Simulation summary

Within BEEF-vdW, Zn8SeTe7 (#25) (+3.6% [100]/[001] shear strain) (remark: doubtful) is found to have an extinction coefficient κ (λ = 193 nm) of 2.459.
PbHfSe3 (Amm2) was studied in PBEsol (remark: doubtful: two programs disagree under PBEsol), where its extinction coefficient κ (λ = 193 nm) equals 1.795.
CdSnMg2Te4 (#82) was studied in PBEsol, where its extinction coefficient κ (λ = 193 nm) equals 2.090.
LaSeH (#187) was studied in BEEF-vdW, where its extinction coefficient κ (λ = 193 nm) equals 2.407.
Sr2Al2O5 (#123) was studied in PBEsol, where its extinction coefficient κ (λ = 193 nm) equals 0.428.
KNiGaF6 (#149) was studied in PBEsol (remark: doubtful: two programs disagree under PBEsol), where its extinction coefficient κ (λ = 193 nm) equals 0.166.
NaAlW2O8 (P-3m1) was studied in HSE06 (remark: doubtful: two programs disagree under PBEsol), where its extinction coefficient κ (λ = 193 nm) equals 0.096.
YSiO (#166) was studied in PBEsol, where its extinction coefficient κ (λ = 193 nm) equals 1.972.
Within PBEsol, SnSi2 (#181) (remark: doubtful) is found to have an extinction coefficient κ (λ = 193 nm) of 2.406.
Sr2CaCl6 (#12) was studied in PBEsol, where its extinction coefficient κ (λ = 193 nm) equals 0.703.
Within rev-vdW-DF2, ScGaCl6 (C2) is found to have an extinction coefficient κ (λ = 193 nm) of 1.149.
NaHSe (#12) was studied in N12 (remark: doubtful), where its extinction coefficient κ (λ = 193 nm) equals 0.913.
Within PBEsol, Au (Fm-3m) (+0.75% biaxial strain in the (111) plane) is found to have an extinction coefficient κ (λ = 193 nm) of 1.425.
BiVO4 (#63) was studied in r2SCAN (remark: doubtful: two programs disagree under PBEsol), where its extinction coefficient κ (λ = 193 nm) equals 1.656.
RbIF6 (#166) was studied in PBEsol, where its extinction coefficient κ (λ = 193 nm) equals 0.557.
NaZrPO5 (C2/c) (+3.6% biaxial strain in the (001) plane) was studied in r2SCAN (remark: doubtful), where its extinction coefficient κ (λ = 193 nm) equals 0.806.